{"formula": "orthorhombic FeCdTl2F6", "sg": "Immm, orthorhombic", "xc": "r2SCAN+U", "electron effective mass along the c axis [m0]": 0.53, "effective electron mass in the a direction [m0]": 0.58, "electron mass parallel to the b-axis [m0]": 0.59}
{"formula": "monoclinic Ti3Zr2Si4", "sg": "P21/c, monoclinic", "xc": "r2SCAN", "zirconium 4d density of states at the Fermi energy per eV per zirconium atom": 0.69, "titanium 3d density of states at the Fermi energy per eV per titanium atom": 0.98, "silicon 3p density of states at the Fermi energy per eV per silicon atom": 0.092}
{"formula": "orthorhombic Zn2RuZr", "sg": "Pmmn, orthorhombic", "xc": "r2SCAN", "avg. Im ε_inter for λ from 800 to 2500 nm": 26}
{"formula": "orthorhombic Ga11Y3", "sg": "Immm, orthorhombic", "xc": "r2SCAN", "yttrium 4d density of states at the Fermi energy per eV per yttrium atom": 0.32, "gallium 4s density of states at the Fermi energy per eV per gallium atom": 0.062, "gallium 4p density of states at the Fermi energy per eV per gallium atom": 0.15}
{"formula": "tetragonal Ru5Hf3B2", "sg": "P4/mbm, tetragonal", "xc": "r2SCAN", "avg. Im ε_inter for λ from 800 to 2500 nm": 24}
{"formula": "tetragonal TaLi4O5", "sg": "I4/m, tetragonal", "xc": "r2SCAN", "spectral position of the reflectivity minimum [nm]": 530, "reflectance R(λ_dip) [%]": 4}
{"formula": "orthorhombic Sn3MgCl8", "sg": "C222, orthorhombic", "xc": "r2SCAN+rVV10", "mh* (∥ c) [m0]": 0.19, "effective hole mass parallel to a [m0]": 0.21, "hole mass along the b-axis [m0]": 12}
{"formula": "tetragonal MnMg30CuO32", "sg": "P4/mmm, tetragonal", "xc": "r2SCAN+U", "Pugh's ductility index (B/G)": 1.38, "longitudinal sound velocity [km s⁻¹]": 9.33, "speed of sound (transverse waves) [km s⁻¹]": 5.67, "average elastic wave velocity vm [km s⁻¹]": 6.26, "ΘD [K]": 885, "theoretical minimum κL [W/m·K]": 2.6}
{"formula": "triclinic MnC10O2N8H8", "sg": "P-1, triclinic", "xc": "r2SCAN+rVV10", "2p orbital population per N atom (occupied states)": 3.2, "occupied N 2p band centre relative to the VBM [eV]": -4.89, "1s orbital population per H atom (occupied states)": 0.6, "occupied H 1s band centre relative to the VBM [eV]": -6.22}
{"formula": "monoclinic Ag5MgCa6", "sg": "P2/m, monoclinic", "xc": "r2SCAN", "formation energy per atom [eV atom⁻¹]": -0.23}
{"formula": "Tl2Mn2VTe6", "sg": "C2/m", "xc": "r2SCAN+rVV10", "local magnetic moment on Mn [μ_B]": 3.93, "local magnetic moment on V [μ_B]": 2.20}
{"formula": "tetragonal Au2SrBa2", "sg": "P4/mbm, tetragonal", "xc": "r2SCAN", "real part ε1 of the complex permittivity for 633 nm light": -8.7, "Im(ε) at 633 nm": 9.6}
{"formula": "monoclinic Ag4Pd2Ba3", "sg": "C2/m, monoclinic", "xc": "r2SCAN", "real part ε1 of the complex permittivity for 633 nm light": -0.62, "Im(ε) at 633 nm": 12}
{"formula": "W2Pd3Pt", "sg": "Pmm2", "xc": "r2SCAN", "CIELAB lightness L*": 80, "a*": 2, "CIELAB b* (+ yellow, − blue)": 0.00, "CIELAB chroma C*": 2}
{"formula": "hexagonal AgSrAs", "sg": "P63/mmc, hexagonal", "xc": "r2SCAN", "elastic constant C11 [GPa]": 131, "elastic constant C12 [GPa]": 47.2, "elastic constant C13 [GPa]": 24.9, "elastic constant C33 [GPa]": 71.8, "elastic constant C44 [GPa]": 29.4}
{"formula": "monoclinic Mn2La2Ge2N", "sg": "C2/m, monoclinic", "xc": "r2SCAN", "average atomic basin volume of lanthanum from Bader analysis [Å³]": 21.9, "average atomic basin volume of manganese from Bader analysis [Å³]": 13.7, "average atomic basin volume of germanium from Bader analysis [Å³]": 25.9, "average atomic basin volume of nitrogen from Bader analysis [Å³]": 14.2}